First-principles data

When Sc8CTe3S3 (R-3m) is calculated with r2SCAN, the mean net atomic charge of Sc from Bader analysis is 1.53 e, the mean net atomic charge of C from Bader analysis is -2.49 e, the mean net atomic charge of Te from Bader analysis is -1.44 e and the mean net atomic charge of S from Bader analysis is -1.82 e.

We ran r²SCAN+U on Ni3Cr10O18 (P-3) and found that its mean net atomic charge of Ni from Bader analysis is 1.30 e, its mean net atomic charge of Cr from Bader analysis is 1.86 e and its mean net atomic charge of O from Bader analysis is -1.25 e.

When Sc2HfRh3Ge3 (Amm2) is calculated with r2SCAN, the mean net atomic charge of Sc from Bader analysis is 1.60 e, the mean net atomic charge of Hf from Bader analysis is 1.69 e, the mean net atomic charge of Rh from Bader analysis is -0.90 e and the mean net atomic charge of Ge from Bader analysis is -0.73 e.

We ran r2SCAN on Zr2GaBi3 (#115) and found that its mean net atomic charge of Zr from Bader analysis is 1.37 e, its mean net atomic charge of Ga from Bader analysis is -0.41 e and its mean net atomic charge of Bi from Bader analysis is -0.78 e.

When Ba3MnS5 (#140) is calculated with r²SCAN+rVV10, the mean net atomic charge of Ba from Bader analysis is 1.49 e, the mean net atomic charge of Mn from Bader analysis is 1.22 e and the mean net atomic charge of S from Bader analysis is -1.13 e.

We ran r2SCAN on LaNiPdAl (R3m) and found that its mean net atomic charge of La from Bader analysis is 1.47 e, its mean net atomic charge of Ni from Bader analysis is -1.20 e, its mean net atomic charge of Pd from Bader analysis is -1.66 e and its mean net atomic charge of Al from Bader analysis is 1.38 e.

We ran r2SCAN on Y3AuC (#62) and found that its mean net atomic charge of Y from Bader analysis is 1.56 e, its mean net atomic charge of Au from Bader analysis is -2.29 e and its mean net atomic charge of C from Bader analysis is -2.38 e.

When SrIr2Al10 (Cmcm) is calculated with r2SCAN, the mean net atomic charge of Sr from Bader analysis is 1.23 e, the mean net atomic charge of Ir from Bader analysis is -5.47 e and the mean net atomic charge of Al from Bader analysis is 0.97 e.